First-principles data

Formula  System  Method  Remark  Mean Ga 1s core-level binding-energy shift in the initial-state approximation for the 11 sites bonded to 4 O, with respect to the mean of all Ga sites [eV]  Mean Ga 1s core-level binding-energy shift in the initial-state approximation for the 3 sites bonded to 5 O, with respect to the mean of all Ga sites [eV]
amorphous In-Ga-Zn-O (In:Ga:Zn = 2:1:2)  14 Ga atoms, defect-free, quenched sample 5  DFT (r2SCAN)  not checked against measurements; a learned potential made the glass  0.03  -0.12